4H-elemental silicon
functional: PBEsol0
calculated band gap: 1.81 eV
lab value: Si (phase not stated): band gap = 1.17 eV (indirect, X valley)

CdCuZn2O4 in P2/m
functional: SOGGA
calculated band gap: 0.00 eV